DFT results

HSE06 on r²SCAN geometries run on non-crystalline In-Zn oxide of metal composition In:Zn = 1:2, Zn atom (bonded to 4 O; 2.51 Å from the defect) at interstitial H (charge +1; as a hydroxyl; nearest metals Zn at 2.5 Å, Zn at 2.6 Å, In at 2.6 Å, In at 2.6 Å and Zn at 2.8 Å) (remark: such values missed their lab check; a learned potential made the glass) finished: ⁶⁷Zn NMR quadrupolar coupling parameter C_Q = 29.1 MHz
r²SCAN run on amorphous In-Ga-Zn oxide (In:Ga:Zn = 10:1:1), Zn atom (bonded to 4 O at 1.91 to 2.06 Å), defect-free, quenched sample 3 (remark: such values missed their lab check; a learned potential made the glass; the sign means little, as η is near 1) finished: ⁶⁷Zn NMR quadrupolar coupling parameter C_Q = -18.8 MHz, asymmetry ηQ of the quadrupole coupling tensor = 0.94
r²SCAN run on amorphous In-Ga-Zn oxide (In:Ga:Zn = 1:2:1), Zn atom (bonded to 4 O; 2.70 Å from the defect) at interstitial H (charge +1; as a hydroxyl; nearest metals Zn at 2.4 Å, Zn at 2.5 Å, Zn at 2.7 Å, Ga at 3.1 Å and Ga at 3.1 Å) (remark: such values missed their lab check; a learned potential made the glass) finished: ⁶⁷Zn NMR quadrupolar coupling parameter C_Q = -13.1 MHz, asymmetry ηQ of the quadrupole coupling tensor = 0.52
r²SCAN run on InGaZnO4 with an amorphous structure, Zn atom (bonded to 4 O; 3.35 Å from the defect) at an O vacancy holding one H (charge +1; as H on metal; the missing O was bonded to 1 In and 2 Ga; nearest metals Ga at 1.9 Å, Ga at 2.1 Å, In at 2.3 Å, Zn at 2.8 Å and Zn at 3.1 Å) (remark: such values missed their lab check; a learned potential made the glass; includes a lasting rearrangement of the glass) finished: ⁶⁷Zn NMR quadrupolar coupling parameter C_Q = 21.3 MHz, asymmetry ηQ of the quadrupole coupling tensor = 0.19
HSE06 on r²SCAN geometries run on non-crystalline In-Zn oxide of metal composition In:Zn = 1:3, Zn atom (bonded to 4 O; 3.98 Å from the defect) at interstitial H (charge -1; as H on metal; nearest metals Zn at 1.6 Å, Zn at 1.8 Å, Zn at 1.8 Å, Zn at 2.5 Å and Zn at 3.3 Å) (remark: such values missed their lab check; a learned potential made the glass; usually not the lowest form at this charge) finished: ⁶⁷Zn NMR quadrupolar coupling parameter C_Q = 23.7 MHz
HSE06 on r²SCAN geometries run on non-crystalline In-Zn oxide of metal composition In:Zn = 5:1, Zn atom (bonded to 4 O; 3.63 Å from the defect) at an O vacancy (charge +2; the missing O was bonded to 4 In and 1 Zn; nearest metals Zn at 2.2 Å, In at 2.5 Å, In at 2.6 Å, In at 2.7 Å and In at 2.8 Å) (remark: such values missed their lab check; a learned potential made the glass) finished: ⁶⁷Zn NMR quadrupolar coupling parameter C_Q = -18.9 MHz
HSE06 on r²SCAN geometries run on non-crystalline In-Zn oxide of metal composition In:Zn = 1:1, Zn atom (bonded to 4 O; 3.13 Å from the defect) at an O vacancy (charge 0; the missing O was bonded to 4 In; nearest metals In at 1.7 Å, In at 2.2 Å, In at 2.3 Å, In at 2.6 Å and Zn at 3.1 Å) (remark: such values missed their lab check; a learned potential made the glass; includes a lasting rearrangement of the glass) finished: ⁶⁷Zn NMR quadrupolar coupling parameter C_Q = 16.1 MHz
r²SCAN run on non-crystalline Ga-Zn oxide of metal composition Ga:Zn = 1:1, Zn atom (bonded to 4 O at 1.92 to 2.08 Å), undefected host, quenched structure no. 1 (remark: such values missed their lab check; a learned potential made the glass) finished: ⁶⁷Zn NMR quadrupolar coupling parameter C_Q = 20.4 MHz, asymmetry ηQ of the quadrupole coupling tensor = 0.82
HSE06 on r²SCAN geometries run on non-crystalline Ga-Zn oxide of metal composition Ga:Zn = 1:2, Zn atom (bonded to 4 O at 1.91 to 2.07 Å), undefected host, quenched structure no. 2 (remark: such values missed their lab check; a learned potential made the glass) finished: ⁶⁷Zn NMR quadrupolar coupling parameter C_Q = -21.2 MHz
LAK on r²SCAN geometries run on non-crystalline Ga-Zn oxide of metal composition Ga:Zn = 5:1, Zn atom (with a share of the trapped electrons; neighbours O at 2.03, 2.03 and 2.04 Å; nearest metal Ga at 2.40 Å; 2.83 Å from the defect) at interstitial H (charge -1; as a hydroxyl; nearest metals Ga at 2.4 Å, Ga at 2.6 Å, Ga at 2.6 Å, Ga at 2.8 Å and Zn at 2.8 Å) (remark: such values missed their lab check; a learned potential made the glass; it may ionize in a larger cell; metals trap two of the electrons, and in HSE06 such forms are almost never as stable as charge +1; includes a lasting rearrangement of the glass) finished: ⁶⁷Zn NMR quadrupolar coupling parameter C_Q = 17.7 MHz, asymmetry ηQ of the quadrupole coupling tensor = 0.67
HSE06 on r²SCAN geometries run on amorphous In-Ga-Zn-O (In:Ga:Zn = 1:3:6), Zn atom (with a share of the trapped electrons; neighbours O at 1.95, 2.00 and 2.02 Å; nearest metal Zn at 2.62 Å; 1.8 Å from the defect) at an O vacancy (charge 0; the missing O was bonded to 4 Zn; nearest metals Zn at 1.6 Å, Zn at 1.7 Å, Zn at 1.8 Å, Zn at 1.9 Å and Zn at 2.7 Å) (remark: such values missed their lab check; a learned potential made the glass) finished: ⁶⁷Zn NMR quadrupolar coupling parameter C_Q = 14.9 MHz, asymmetry ηQ of the quadrupole coupling tensor = 0.65
r²SCAN run on amorphous In-Ga-Zn-O (In:Ga:Zn = 4:2:3), Zn atom (bonded to 4 O; 3.61 Å from the defect) at an O vacancy (charge 0; the missing O was bonded to 2 In and 1 Ga; nearest metals Ga at 1.6 Å, In at 1.8 Å, In at 1.9 Å, In at 3.1 Å and Ga at 3.3 Å) (remark: such values missed their lab check; a learned potential made the glass) finished: ⁶⁷Zn NMR quadrupolar coupling parameter C_Q = -18.6 MHz, asymmetry ηQ of the quadrupole coupling tensor = 0.81
LAK on r²SCAN geometries run on amorphous In-Ga-Zn oxide (In:Ga:Zn = 1:1:4), Zn atom (neighbours O at 1.94, 1.97 and 2.03 Å; H at 1.67 Å; nearest metal Zn at 2.78 Å; 1.67 Å from the defect) at an O vacancy holding two H (charge +2; as one H on metal and a hydroxyl; the missing O was bonded to 4 Zn; nearest metals Zn at 2.0 Å, Zn at 2.3 Å, Zn at 2.3 Å, Zn at 2.3 Å and Zn at 3.5 Å) (remark: such values missed their lab check; a learned potential made the glass; the sign means little, as η is near 1) finished: ⁶⁷Zn NMR quadrupolar coupling parameter C_Q = 15.7 MHz, asymmetry ηQ of the quadrupole coupling tensor = 0.85
LAK on r²SCAN geometries run on amorphous In-Ga-Zn oxide (In:Ga:Zn = 1:3:2), Zn atom (bonded to 5 O; 3.66 Å from the defect) at interstitial H (charge -1; as a hydroxyl; nearest metals Ga at 2.4 Å, Zn at 2.5 Å, In at 3.1 Å, Ga at 3.4 Å and Zn at 3.7 Å) (remark: such values missed their lab check; a learned potential made the glass; it may ionize in a larger cell; metals trap two of the electrons, and in HSE06 such forms are almost never as stable as charge +1) finished: ⁶⁷Zn NMR quadrupolar coupling parameter C_Q = -14.0 MHz
HSE06 on r²SCAN geometries run on amorphous In-Ga-Zn-O (In:Ga:Zn = 2:1:1), Zn atom (bonded to 4 O; 3.49 Å from the defect) at an O vacancy holding one H (charge +1; as H on metal; the missing O was bonded to 2 In and 2 Zn; nearest metals Zn at 1.8 Å, Zn at 2.0 Å, In at 2.3 Å, In at 2.6 Å and Ga at 3.4 Å) (remark: such values missed their lab check; a learned potential made the glass) finished: ⁶⁷Zn NMR quadrupolar coupling parameter C_Q = 12.6 MHz
HSE06 on r²SCAN geometries run on amorphous In-Ga-Zn-O (In:Ga:Zn = 5:1:3), Zn atom (neighbours O at 1.90, 1.93, 1.94 and 2.03 Å; nearest metal Zn at 2.90 Å; 2.32 Å from the defect) at interstitial H (charge +1; as a hydroxyl; nearest metals Zn at 2.3 Å, Zn at 2.6 Å, In at 2.6 Å, In at 2.6 Å and Ga at 2.8 Å) (remark: such values missed their lab check; a learned potential made the glass) finished: ⁶⁷Zn NMR quadrupolar coupling parameter C_Q = 17.9 MHz, asymmetry ηQ of the quadrupole coupling tensor = 0.10
LAK on r²SCAN geometries run on amorphous In-Ga-Zn oxide (In:Ga:Zn = 2:2:1), Zn atom (bonded to 6 O at 2.02 to 2.31 Å), defect-free, quenched sample 6 (remark: such values missed their lab check; a learned potential made the glass; the sign means little, as η is near 1) finished: ⁶⁷Zn NMR quadrupolar coupling parameter C_Q = 15.9 MHz
r²SCAN with semicore states run on amorphous Ga-Zn oxide (Ga:Zn = 1:5), Zn atom (bonded to 5 O at 1.95 to 2.30 Å), defect-free, quenched sample 2 (remark: such values missed their lab check; a learned potential made the glass) finished: ⁶⁷Zn NMR quadrupolar coupling parameter C_Q = 16.7 MHz
r²SCAN run on amorphous In-Ga-Zn-O (In:Ga:Zn = 1:4:1), Zn atom (bonded to 4 O at 1.92 to 2.29 Å), undefected host, quenched structure no. 1 (remark: such values missed their lab check; a learned potential made the glass) finished: ⁶⁷Zn NMR quadrupolar coupling parameter C_Q = 33.3 MHz, asymmetry ηQ of the quadrupole coupling tensor = 0.68
r²SCAN run on amorphous In-Ga-Zn-O (In:Ga:Zn = 5:1:6), Zn atom (bonded to 4 O; to 5 O without the defect; 3.85 Å from the defect) at an O vacancy holding two H (charge +2; as one H on metal and a hydroxyl; the missing O was bonded to 1 In, 1 Ga and 1 Zn; nearest metals Zn at 1.7 Å, Ga at 2.0 Å, In at 2.8 Å, Zn at 3.3 Å and Zn at 3.3 Å) (remark: such values missed their lab check; a learned potential made the glass; the sign means little, as η is near 1) finished: ⁶⁷Zn NMR quadrupolar coupling parameter C_Q = -14.4 MHz, asymmetry ηQ of the quadrupole coupling tensor = 0.92
r²SCAN with semicore states run on amorphous In-Ga-Zn-O (In:Ga:Zn = 1:1:2), Zn atom (bonded to 4 O at 1.96 to 2.00 Å), undefected host, quenched structure no. 3 (remark: such values missed their lab check; a learned potential made the glass) finished: ⁶⁷Zn NMR quadrupolar coupling parameter C_Q = -16.6 MHz